When Na₂CeNdSe₄ (P2/m) is calculated with r2SCAN+rVV10 (remark: 4f levels left out), the E_hull is 0.0 meV/atom, the ρ is 4.94 g/cm^3 and the net moment μ_net not counting the neodymium 4f electrons is 1 μB per formula unit.